{"compound": "K2Ga2S3Se", "space_group": "R3m", "method": "DFT (LDA)", "computed band gap [eV]": 0.00}
{"compound": "orthorhombic CI2Se4", "space_group": "Pna2_1, No. 33", "system": "in the unit cell of CBr2Se4", "method": "DD-r2SCANH", "computed smallest direct gap [eV]": 2.297}
{"compound": "cubic Bi2Ir2O7", "space_group": "Fd-3m, No. 227", "system": "+0.75% (111) biaxial strain", "method": "DFT (PBEsol)", "density of states within about 0.4 eV of the Fermi level [states/eV per atom]": 0.344, "energy relative to the unstrained cell [meV/atom]": 1.323, "mean in-plane stress, positive in tension [GPa]": 2.514}
{"compound": "Li2MnCl4", "space_group": "I-4", "system": "spins up-up-down", "method": "DFT (PBEsol)", "mean distance to the nearest neighbour [Å]": 2.340}
{"compound": "Y3PdZn2", "space_group": "P4/mmm", "system": "+1.2% uniaxial strain along [001]", "method": "DFT (r2SCAN)", "volume [Å³/atom]": 22.3}
{"compound": "In5Ga2AsSb6", "space_group": "R3m", "method": "DFT (r2SCAN)", "volume [Å³/atom]": 32.4}
{"compound": "monoclinic ordered In0.5Al0.5Te", "space_group": "Cm, No. 8", "system": "+3% [100] uniaxial strain", "method": "DFT (PBEsol)", "volume [Å³/atom]": 29.9}
{"compound": "rhombohedral WTa2Si2C5", "space_group": "R3m, No. 160", "method": "PET-OMAD-S (machine-learned potential)", "energy of formation [eV/atom]": 0.16}
{"compound": "monoclinic Ba3Cu2P4", "space_group": "C2/m, No. 12", "method": "hybrid DFT (HSE06)", "remark": "doubtful", "density of states within about 0.2 eV of the Fermi level [states/eV per atom]": 0.305}
{"compound": "rhombohedral Ga4AlN2As3", "space_group": "R3m, No. 160", "method": "PET-MAD-S 1.6 (machine-learned potential)", "elastic constant C44 [GPa]": 47.79, "Poisson's ratio (Hill average)": 0.279, "Vickers hardness (empirical estimate) [GPa]": 7.454, "longitudinal speed of sound in a polycrystal [km/s]": 5.529, "transverse speed of sound in a polycrystal [km/s]": 3.063, "elastic Debye temperature [K]": 390.3}
{"compound": "Co3RhAl4", "space_group": "Im-3m", "method": "DFT (PBEsol)", "Poisson's ratio (Hill average)": 0.253, "longitudinal speed of sound in a polycrystal [km/s]": 7.191, "transverse speed of sound in a polycrystal [km/s]": 4.133, "elastic Debye temperature [K]": 600.4}
{"compound": "monoclinic Sc2PdSi2", "space_group": "C2/m, No. 12", "system": "+1.2% [001] uniaxial strain", "method": "DFT (r2SCAN)", "lattice constant a [Å]": 10.09, "lattice constant b [Å]": 4.053, "lattice constant c [Å]": 9.654, "density [g/cm³]": 4.824, "mean distance to the nearest neighbour [Å]": 2.563, "shortest distance from Pd to its first shell of neighbours [Å]": 2.411}